DFT results

AsBr₆CdTl (space group P312)
functional: r²SCAN+rVV10
effective mass of electrons: 0.95 m_0

Bi₂BrO₄Tl (space group P4/mmm)
functional: r2SCAN
effective mass of electrons: 0.31 m_0